formula  space group  system  functional  volume per atom [Å³ per atom]
AgSnSb  P3m1, No. 156  +1% biaxial strain in the (0001) plane  vdW-DF2  30.4